Computed values

transition state for F diffusion into Co/Si-terminated CoSi2(110), 1.2 F atoms/nm², between its most stable site on the surface and that up to 2.15 Å deep by rev-vdW-DF2 → maximal displacement magnitude among host atoms 0.84 Å, elastic strain energy stored in the host lattice 2.79 eV
the transition state for diffusion of N into the ferromagnetic Ni(111) surface, 2.1 N atoms/nm², between its most stable site on the surface and that up to 2.15 Å deep by rev-vdW-DF2 → maximal displacement magnitude among host atoms 0.88 Å, elastic strain energy stored in the host lattice 1.39 eV
subsurface interstitial S under the Ta(110) surface, 1.6 S atoms/nm², most stable site 2.15 to 4.3 Å deep by rev-vdW-DF2 → maximal displacement magnitude among host atoms 0.73 Å, elastic strain energy stored in the host lattice 2.52 eV
inward-diffusion transition state of N at the stepped Ir(211) surface, the most weakly bound atom of an adsorbed layer of 5.5 N atoms/nm² (4 per cell), with the others left on the surface, between its most stable site up to 2.15 Å deep and that 2.15 to 4.3 Å deep by rev-vdW-DF2 → maximum host-atom displacement induced by all N atoms in the cell 0.57 Å, total strain energy of the substrate in the simulation cell, arising from all its N atoms 3.34 eV
S/Rh(211) (stepped surface), 1.4 S atoms/nm², most stable site by rev-vdW-DF2 → maximal displacement magnitude among host atoms 0.06 Å, elastic strain energy stored in the host lattice 0.05 eV
surface-bound N atom on the Sc-terminated ScSi(010) slab, axes c < a < b, the most weakly bound atom of an adsorbed layer of 10.3 N atoms/nm² (6 per cell), with the others left on the surface, most stable site by rev-vdW-DF2 → maximum host-atom displacement induced by all N atoms in the cell 0.99 Å, total strain energy of the substrate in the simulation cell, arising from all its N atoms 4.99 eV
interstitial hydrogen impurity just beneath the (100) face of molybdenum, 1.3 H atoms/nm², most stable site up to 2.15 Å deep by rev-vdW-DF2 → maximal displacement magnitude among host atoms 0.28 Å, elastic strain energy stored in the host lattice 0.28 eV
transition state for diffusion of O into the TiN(100) surface, 1.4 O atoms/nm², between its most stable site on the surface and that up to 2.15 Å deep by rev-vdW-DF2 → maximal displacement magnitude among host atoms 1.41 Å, elastic strain energy stored in the host lattice 2.91 eV